crystal & space group & case & functional & remark & principal ¹¹⁵In hyperfine coupling constant of smallest magnitude [MHz] & ¹¹⁵In A-tensor principal component (middle in magnitude) [MHz] & A(¹¹⁵In) principal value (largest in magnitude) [MHz] \\
\hline
bixbyite In2O3 & Ia-3 & interstitial N, charge +1, spin 1, about C1 symmetry, nucleus: In with 5 O at 2.07 to 2.22 Å and 1 N at 2.42 Å, 2.42 Å from the atom with the most spin & HSE06 & the isotropic part lacks core polarization & 9.01 & 10.1 & 33.2 \\
InGaZnO4 & P2/m & vacancy of Ga, Ga and Zn ordered in rows, charge -2, spin 1/2, about Cs symmetry, nucleus: In with 6 O at 2.10 to 2.25 Å, 3.49 Å from the atom with the most spin & HSE06 & this charge is never the stable one; a lower, rearranged state exists; the state is in doubt; the isotropic part lacks core polarization & -3.86 & -4.47 & -4.77 \\